First-principles data

compound; case; theory; remark; result
a-HfO₂ functionalized with OH at 6.7 groups/nm²; "Cl atom (bonded to Hf; accepting an H bond from O; one of 3 alike) of intact adsorbed HfCl4, θ = 0.84 nm⁻²"; r2SCAN ΔSCF on r2SCAN+rVV10 geometries; "its lab check passed, but had no case like this; one small patch, and a learned potential made the glass"; BE(Cl 2p3/2) relative to E_vac of the surface prior to adsorption (single-line experimental calibration) 203.07 eV
clean (111) surface of iridium; "Cl atom (in Cl4Ta; bonded to Ta) of the adsorbed product of the step TaCl5 → TaCl4* + Cl*, θ = 0.98 nm⁻²"; RPBE ΔSCF on r2SCAN+rVV10 geometries; "its lab check passed, but had no case like this; the product may have lower forms"; chlorine 2p3/2 electron binding energy below the Fermi level after calibration against a single experimental peak 198.52 eV
Mo(110), with half a layer of O in threefold hollows (2×1); "Cl atom (in Cl3Ti; bonded to Ti, and to Mo of the surface) of the adsorbed product of the step TiCl4 → TiCl3* + Cl*, coverage 0.89 per nm²"; RPBE ΔSCF on r2SCAN+rVV10 geometries; "its lab check passed, but had no case like this; the product may have lower forms"; chlorine 2p3/2 electron binding energy below the Fermi level after calibration against a single experimental peak 198.78 eV
OH-terminated α-cristobalite SiO₂(101) bearing 4.9 single Si–OH groups per square nanometer; "Cl atom (in AlClHO; bonded to Al) of the adsorbed product of the step O-AlCl2* + H2O → O-AlCl(OH)* + HCl (earlier: AlCl3 monomer binds at O-H and loses Cl as HCl), θ = 0.61 nm⁻²"; HSE06 ΔSCF on r2SCAN+rVV10 geometries; "its lab check passed, but had no case like this; the product may have lower forms"; BE(Cl 2p3/2) relative to E_vac of the surface prior to adsorption (single-line experimental calibration) 205.14 eV
clean (0001) surface of ruthenium; "Cl atom (in Cl3Hf; bonded to Hf) of the adsorbed product of the step HfCl4 → HfCl3* + Cl*, θ = 0.99 nm⁻²"; r2SCAN ΔSCF on r2SCAN+rVV10 geometries; "its lab check passed, but had no case like this; the product may have lower forms"; chlorine 2p3/2 electron binding energy below the Fermi level after calibration against a single experimental peak 198.71 eV
a-InGaZnO₄ functionalized with OH at 6.9 groups/nm²; "Cl atom (bonded to Zr; accepting an H bond from O; Cl-Zr 2.44 Å) of intact adsorbed ZrCl4, θ = 0.86 nm⁻²"; PBEsol ΔSCF on r2SCAN+rVV10 geometries; "its lab check passed, but had no case like this; one small patch, and a learned potential made the glass; the surface is metastable, as it has a lower form; a bond of the surface opens"; BE(Cl 2p3/2) relative to E_vac of the surface prior to adsorption (single-line experimental calibration) 202.44 eV
Cl-covered Si(100)-p(2×1) with all dimers doubly occupied (one Cl per dimer Si); "surface Cl atom (bonded to Ga of the adsorbate; 3.0 Å above the adsorbate-free surface's top heavy atom) beside reacted GaEt3 (split into C4H10ClGa (with Cl from the slab, with no bond to the surface) and C2H5 (on Si)), θ = 0.85 nm⁻²"; r2SCAN ΔSCF on r2SCAN+rVV10 geometries; "its lab check passed, but had no case like this; other products may be lower"; BE(Cl 2p3/2) relative to E_vac of the surface prior to adsorption (single-line experimental calibration) 203.51 eV
clean surface of Al₂O₃ in the amorphous phase; "Cl atom (in Cl3Hf; bonded to Hf; Cl-Hf 2.30 Å) of reacted HfCl4 (split into Cl3Hf (on Al and O) and Cl (on Al)), θ = 0.90 nm⁻²"; PBEsol ΔSCF on r2SCAN+rVV10 geometries; "its lab check passed, but had no case like this; one small patch, and a learned potential made the glass; other products may be lower"; BE(Cl 2p3/2) relative to E_vac of the surface prior to adsorption (single-line experimental calibration) 205.41 eV
bare Cu(111); "Cl atom (in Cl5Si2; bonded to Si; Cl-Si 2.07 Å) of reacted Si2Cl6 (split into Cl5Si2 (on Cu) and Cl (on Cu)), coverage 1.14 per nm²"; PBEsol ΔSCF on r2SCAN+rVV10 geometries; "its lab check passed, but had no case like this; other products may be lower"; chlorine 2p3/2 electron binding energy below the Fermi level after calibration against a single experimental peak 199.57 eV